compound; case; functional; remark; ¹¹⁵In hyperfine tensor average (Axx + Ayy + Azz)/3 [MHz]; ¹¹⁵In A-tensor principal value (smallest by absolute value) [MHz]; principal hyperfine parameter Aii of ¹¹⁵In (second largest in magnitude) [MHz]; ¹¹⁵In HFCC (largest-magnitude principal component) [MHz]
amorphous InGaZnO4 (cooled at 270 K/ps); "In atom (neighbours O at 2.10, 2.12, 2.15, 2.17 and 2.25 Å; H at 2.30 Å; nearest metal Zn at 3.07 Å; 2.28 Å from the defect) at an O vacancy holding one H (charge 0; as H on metal; the missing O was bonded to 2 In, 1 Ga and 1 Zn; nearest metals Ga at 1.8 Å, Zn at 2.0 Å, In at 2.3 Å, In at 3.6 Å and In at 3.7 Å)"; LAK on r²SCAN geometries; "not checked against measurements; a learned potential made the glass; the isotropic part lacks core polarization; this form is never the stable one in HSE06"; 65.9; 63.7; 64.3; 69.6